First-principles data

r2SCAN predicts that Ag2 Au8 Ni1 (C2/m) has a shortest Ni–Au bond length of 2.79 Å, a shortest Au–Au bond length of 2.80 Å and a shortest Ag–Au bond length of 2.89 Å.
r2SCAN predicts that ScHfTi (P-6m2) has a shortest Sc–Ti bond length of 2.80 Å and a shortest Hf–Hf bond length of 3.07 Å.
r2SCAN+U+rVV10 predicts that Co1 I2 O3 Sb2 (P1̄) has a shortest Co–O bond length of 1.98 Å, a shortest Sb–O bond length of 2.02 Å, a shortest Co–I bond length of 2.67 Å and a shortest Sb–I bond length of 3.12 Å.
r2SCAN+U+rVV10 predicts that Cd3 Cl8 V1 (R3̄m) has a shortest V–Cl bond length of 2.52 Å and a shortest Cd–Cl bond length of 2.62 Å.
r2SCAN gives Ti3Ir2Pt (P4/mmm) a shortest Ti–Ir bond length of 2.66 Å and a shortest Ti–Pt bond length of 2.80 Å.
r2SCAN+rVV10 gives La1 Rh1 Te1 (F4̄3m) a shortest La–Rh bond length of 2.91 Å and a shortest Rh–Te bond length of 2.91 Å.
r2SCAN predicts that V8Mn2Fe (C2/m) has a shortest V–Mn bond length of 2.50 Å, a shortest V–V bond length of 2.50 Å and a shortest V–Fe bond length of 2.52 Å.
r2SCAN+rVV10 predicts that C₂₈H₂₀Cl₂F₁₀P₂Pt (P1̄) has a shortest C–H bond length of 1.08 Å, a shortest C–F bond length of 1.33 Å, a shortest C–C bond length of 1.39 Å, a shortest C–P bond length of 1.80 Å, a shortest Pt–P bond length of 2.30 Å and a shortest Pt–Cl bond length of 2.32 Å.